Compound; Space group; Case; Functional; Remark; Result
reaction CO* → C* + O* on Si-terminated tetragonal WSi2(112) precovered with 14.5 Si per nm²; -; supercell area of 1.24 nm²; rev-vdW-DF2; "not checked against measurements; the surface itself rearranges; the layer rearranges into a lower form than its reference; an adsorbed state may be short-lived; the search may have missed a lower arrangement of the layer"; reaction energy for separately adsorbed reactants and products -2.23 eV
ordered Mg₀.₁₂₅Zn₀.₈₇₅Se; F4̄3m, cubic; Ge_Se, ordered alloy, 16e site, 4 Zn neighbours at a mean 2.47 Å, most favourable growth conditions, Δμ_Ge = 0 eV and Δμ_Se = -1.7 eV relative to the elements; r²SCAN with HSE06 band edges + a polaron self-interaction correction; not checked against measurements; charge-state -1 formation energy (EF at the VB maximum) 3.62 eV
gaseous NbCl5(NMe3); -; name: pentachloro(trimethylamine)niobium; binary-encounter-Bethe (BEB) theory on G0W0 levels//ωB97X-D3(BJ); not checked against measurements; "maximum total electron-impact ionization cross section 33.5 Å²; electron energy at which the ionization cross section peaks 70 eV"
(100)-oriented Si₀.₅Ge₀.₅ in the 2×1 dimer reconstruction with one chemisorbed H at every dimer atom; -; "C atom (in C9H17N2Zr; bonded to 3 H and N; one of 4 alike) of the adsorbed product of the step Si-H* + ZrCp(NMe2)3 → Si-Zr(C5H5)(NMe2)2* + HNMe2, adsorbed at an areal density of 0.82/nm²"; r²SCAN ΔSCF on r²SCAN+rVV10 geometries; "not checked against measurements; one random arrangement of the alloy; the product may have lower forms"; "C 1s XPS peak shift on the binding-energy scale, referenced to the C site bonded to 3 H and N in the gas-phase ZrCp(NMe2)3 precursor -0.36 eV; initial-state part of the C 1s shift (relative to C bonded to 3 H and N in gaseous ZrCp(NMe2)3) 0.94 eV; screening part of the C 1s XPS binding-energy shift relative to C bonded to 3 H and one N in gas-phase CpZr(NMe2)3 -1.30 eV"